Simulation summary

| crystal | symmetry | case | theory | remark | result |
|---|---|---|---|---|---|
| (1 0 0)-oriented monoclinic GaAlO3 surface | - | film thickness 17.7 Å | PBE+D3(BJ) | doubtful: it includes the strain energy of another functional's geometry | surface energy γ 0.96 J/m2 |
| orthorhombic K2 Rb2 S4 Se1 | Cmm2, orthorhombic | - | MACE-MPA-0 (machine-learned potential) | - | V/N 34.1 Å³ per atom |